Calculated properties

| Crystal | Symmetry | Theory | Froehlich coupling parameter of the electron polaron | Stabilisation energy of the electron polaron [meV] | Polaron-renormalized electron effective mass [m_0] | Hole Fröhlich coupling constant | Polaron binding energy for holes [meV] | m* (hole polaron) [m_0] |
|---|---|---|---|---|---|---|---|---|
| InNbO3 | R-3 | r²SCAN | 2.62 | 138 | 2.2 | 1.70 | 88 | 0.77 |